{"compound": "Cl₂InNbP₂", "space_group": "P2/m", "method": "PBE+D3(BJ)", "volume [Å³ per atom]": 22.0}